4H-SiC, Si-site P (P_{Si}), polytype 4H, cubic (k) Si lattice site, charge state q = +1
functional: r2SCAN meta-GGA
minimum principal value of the onsite force-constant tensor Φ_ii of the phosphorus atom: 30.3 eV/Å²
middle eigenvalue of the on-site force-constant matrix of P: 30.8 eV/Å²
on-site force constant of P along the stiffest direction: 30.8 eV/Å²

corundum (Al2O3), Al-site P (P_{Al}), charge state q = 0
functional: r2SCAN meta-GGA
minimum principal value of the onsite force-constant tensor Φ_ii of the phosphorus atom: 23.5 eV/Å²
middle eigenvalue of the on-site force-constant matrix of P: 23.5 eV/Å²
on-site force constant of P along the stiffest direction: 24.9 eV/Å²

AlSb (aluminum antimonide), Sb-site P (P_{Sb}), charge state q = 0
functional: HSE06 hybrid DFT
isotropic on-site force constant of P: 9.8 eV/Å²

MgO (magnesium oxide), Mg-site P (P_{Mg}), charge state +3
functional: DFT (PBEsol)
isotropic on-site force constant of P: 32.2 eV/Å²

rhombohedral ZnInGaO4 (zinc indium gallium oxide) (R3m), Zn-site P (P_{Zn}), ordered structure, +3 charge state
functional: DFT (PBEsol)
remark: its small supercell probably lowers the symmetry
minimum principal value of the onsite force-constant tensor Φ_ii of the phosphorus atom: 44.7 eV/Å²
middle eigenvalue of the on-site force-constant matrix of P: 54.9 eV/Å²
on-site force constant of P along the stiffest direction: 55.1 eV/Å²

c-BP
functional: HSE06 hybrid DFT
isotropic on-site force constant of P: 24.1 eV/Å²